| Formula | Space group | Case | Functional | Remark | Result |
|---|---|---|---|---|---|
| ordered BeS0.5Se0.5 | I-42d | Sb at the S position, substituted fraction x = 1/8 | HSE06 | doubtful: differences from other cells or methods may come from unequal k-meshes, smearings or other settings | computed largest eigenvalue gap in the neighborhood of the Fermi level 1.369 eV; net spin magnetisation per cell 1 μ_B; highest spin magnetic moment among all atomic sites 0.438 μ_B |
| Mn2CrSi | Fm-3m | Cd at the Mn position, substituted fraction x = 1/16 | HSE12s | - | density of states within about 0.4 eV of the Fermi energy 0.310 states/eV per atom |
| (100) BiPd4As3 surface | Imm2 | 9.7 Å slab | r2SCAN | - | work function 4.73 eV |
| SrPb5Te6 | P-31m | - | PBEsol | - | transverse elastic wave velocity in the polycrystal 1.605 km/s; θD from the mean sound velocity 164.2 K |
| CdCl2-type CdBr2 | - | 2D sheet, number of layers: 3 | r2SCAN+D3(BJ) | - | cleavage energy Ecl 0.20 J/m2 |
| WSeTe | C2/m | 2D sheet, 1-layer-thick film | r2SCAN+D3(BJ) | - | ΔHf -0.26 eV per atom |
| NaIn2I3 | Immm | (001) surface, 21.5 Å film | r2SCAN | - | computed min. direct gap 2.025 eV |
| RuB2 | - | (110) slab, roughly 7 Å in thickness, outermost B sites occupied by C | PBEsol | - | work function 5.47 eV |
| MnAlSi | P4/nmm | - | HSE06 | - | density of states within about 0.4 eV of the Fermi energy 0.303 states/eV per atom; spin polarization near the Fermi level -36.01 %; highest spin magnetic moment among all atomic sites 3.585 μ_B |
| SnAuBa | - | (100) slab, thickness: approx. 10 Å, indexing: ordered cell, substitution: Sb for outermost Sn | r2SCAN | - | work function 3.01 eV |
| AlZn2Te4 | P-42m | Cd at the Al position, substituted fraction x = 1/4 | SCAN+rVV10 | - | density of states within about 0.4 eV of the Fermi energy 0.585 states/eV per atom |
| SnCoTi4 | P4/mcc | - | HSE06 | doubtful: it includes the strain energy of another functional's geometry | ΔHf -0.07 eV per atom |
| ZnV2N | R-3m | - | PET-OMat-S (machine-learned potential) | without LO-TO splitting | highest phonon wavenumber at q = 0 (without LO–TO splitting) 612 1/cm |
| WZr2Hf3Si6C12 | P31m | - | PET-OMat-S (machine-learned potential) | - | bulk modulus B0 167 GPa |
| Zn5Zr4Sc | P4/mmm | - | r2SCAN | - | unit cell dimension a 3.313 Å; c 16.72 Å |
| Ga3Ag3Ca | P21/m | - | r2SCAN+D4 | - | cell volume per atom 18.7 Å3/atom |